First-principles data

- YFe2O5 (Pmmn): r²SCAN+U magnetic moment per atom 0.00 Bohr magnetons per atom
- Pb2Ac2O7 (P21): r²SCAN+rVV10 atomic volume 15.7 Å3/atom